Simulation summary

atomic H adsorbed on Rh(111) precovered with 7.9 CO per nm², 1.01 nm² cell
functional: optB88-vdW//rev-vdW-DF2
remark: the same calculation in rev-vdW-DF2 missed its lab check on clean surfaces
formation energy relative to H2(g): -0.30 eV
weakening of adsorption relative to the clean surface (positive if weaker): 0.16 eV

Pt(CH2CHCH2) on the silicon-terminated PtSi(011) surface, Miller index referred to axes b < a < c
functional: rev-vdW-DF2
remark: this method missed its lab check
E_form (ref. Pt(s), CH4(g), H2(g)): 1.88 eV